| Formula | Space group | Functional | Result |
|---|---|---|---|
| Cu3SiTe3 | #148 | DFT (r2SCAN) | theoretical density 4.95 g/cm3; cohesion energy 3.20 eV/atom |
| CMgN2 | #166 | DFT (r2SCAN) | calculated smallest direct band-gap energy Eg,dir 5.19 eV |